DFT results

Crystal & System & Theory & Remark & Result \\
\hline
(0001)-oriented β-Si$_3$N$_4$ with 6.0 NH$_2$ and 6.0 NH surface species per nm² & band of the torsion of NH2 bonded to Hf (mixed with the wag of NH2 bonded to Hf; one mode per cell) at the reacting site before the step N-HfCl(NH2)2* + NH3 → N-Hf(NH2)3* + HCl (earlier: HfCl4 binds at N-H and loses Cl as HCl, then NH3 replaces the grafted group's Cl with NH2, releasing HCl (twice)), supercell cross-section 1.5 nm² & r2SCAN+rVV10 & not checked against measurements; less sure, as it couples to atoms that were held & IR intensity per cell with the field normal to the surface 22 km/mol \\
amorphous InGaZnO$_4$ with a surface OH density of 6.9 nm⁻² & band of the Si-O stretch of OH bonded to Si (mixed with the Si-O stretch of O bonded to Ga and Si; one mode per cell) at the reacting site after the step O-Si(SiCl3)Cl2* + H2O → O-Si(SiCl3)Cl(OH)* + HCl (earlier: Si2Cl6 binds at O-H and loses Cl as HCl; SiCl3 = trichlorosilyl), supercell cross-section 1.2 nm² & GGA-PBEsol & not checked against measurements; one small patch, and a learned potential made the glass; another conformer than in r2SCAN+rVV10; the product may have lower forms; rough, from few k-points & in-plane IR intensity per cell (x + y) 310 km/mol \\